Computed values

r²SCAN+rVV10 gives a full inhibitor layer of butyl(dimethylamino)dimethylsilane (bound by SiMe2(nBu)(NMe2) + H* → SiC6H15* + C2H7N) on OH-terminated amorphous HfO$_{2}$ (6.7 OH nm⁻²) (surface cell area 1.19 nm², 2.5 molecules nm⁻²) (remark: this method missed its lab check on layers' densities and losses; one patch of a glass that a learned potential made) a mean per-molecule reaction energy (ΔE) of -1.18 eV and an energy change on re-adsorption of the most loosely bound inhibitor molecule of -0.97 eV.